Computed values

Ni2CdZnSe4 (I-42m) by PET-OMat-S (machine-learned potential) => elastic constant C44 16.23 GPa, Poisson's ratio (Hill average) 0.406, longitudinal speed of sound in a polycrystal 3.692 km/s, transverse speed of sound in a polycrystal 1.469 km/s, elastic Debye temperature 175.6 K
ZrTiNi₂Si₂ (P4̄m2), on the lattice of ZrTiPt2Si2 by SevenNet-l3i5 (machine-learned potential) => elastic constant C44 33.32 GPa, Poisson's ratio (Hill average) 0.280, longitudinal speed of sound in a polycrystal 4.929 km/s, transverse speed of sound in a polycrystal 2.727 km/s, elastic Debye temperature 343.5 K
GaBN₂ (R3m) by PET-OMat-S (machine-learned potential) => elastic constant C44 121.6 GPa, Poisson's ratio (Hill average) 0.282, Vickers hardness (empirical estimate) 17.55 GPa, longitudinal speed of sound in a polycrystal 8.641 km/s, transverse speed of sound in a polycrystal 4.758 km/s, elastic Debye temperature 765.4 K
CdTe by PBEsol => elastic constant C44 19.64 GPa, Poisson's ratio (Hill average) 0.348, longitudinal speed of sound in a polycrystal 3.219 km/s, transverse speed of sound in a polycrystal 1.552 km/s, elastic Debye temperature 160.0 K [experimental value: C44 20 GPa (single crystal), Poisson's ratio 0.4, longitudinal speed of sound 3.4 km/s (zincblende, 300 K), transverse speed of sound 1.7 km/s (zincblende, 300 K), Debye temperature 160 K (calorimetric, limit T to 0 K)]